Task: estimate the r2SCAN+rVV10 result for the (211) ordered InAs0.75P0.25 surface (space group P-43m, cubic).
Answer: surface energy σ 0.9 J/m²

Task: estimate the r²SCAN result for barium hexatitanate (space group P-1, triclinic).
Answer: κL along a at 300 K (BTE, r2SCAN) 2.34 W/m·K, phonon thermal conductivity along b at 300 K from r²SCAN Boltzmann transport calculations 2.35 W/m·K, κL,c(300 K) from DFT (r2SCAN) + phonon BTE 2.15 W/m·K, phonon MFP at 50% of cumulative κL at 300 K from the Boltzmann transport equation with r2SCAN 26.6 nm, direction-averaged phonon thermal conductivity of the isotopically pure crystal at 300 K from the Boltzmann transport equation with r2SCAN 2.34 W/m·K and four-phonon (4ph) share of scattering among the phonons responsible for heat transport at 300 K from the Peierls–Boltzmann equation in r2SCAN 5.7 %